Bi3N4, sheet by DFT (LDA) => WF 6.41 eV
SnSeTe, two-dimensional crystal, fixed WSeTe cell by hybrid DFT (HSE06) (remark: doubtful: this k-mesh is coarse for a metal) => WF 5.74 eV
NbMoS$_{4}$, two-dimensional crystal, uniaxial ΔL/L$_{0}$ = -0.75% along the in-plane direction orthogonal to a shortest lattice vector by PW91 => WF 6.04 eV
Sn$_{2}$CrMoTe$_{6}$, two-dimensional crystal, fixed Ge$_{2}$CrMoTe$_{6}$ cell by DFT-PBE => WF 4.75 eV
TiSTe, two-dimensional crystal, uniaxial ΔL/L$_{0}$ = +1.5% along the in-plane direction orthogonal to a shortest lattice vector by DFT-PBEsol => WF 5.11 eV
TiReS4, sheet by PW91 => WF 5.89 eV
CdO, two-dimensional crystal by DFT-PBE => WF 4.29 eV
HfWS$_{2}$Se$_{2}$, two-dimensional crystal by WC => WF 5.09 eV
V2O2ClBr, sheet by DFT-PBEsol (remark: doubtful) => WF 5.01 eV
NbWS$_{2}$Te$_{2}$, two-dimensional crystal by DFT (r2SCAN) (remark: doubtful) => WF 4.92 eV
VSnSe$_{4}$, two-dimensional crystal by DFT (r2SCAN) => WF 5.84 eV
TeMoO$_{6}$, two-dimensional crystal, both in-plane lattice constants changed by +1.5% by DFT-PBE (remark: doubtful) => WF 8.51 eV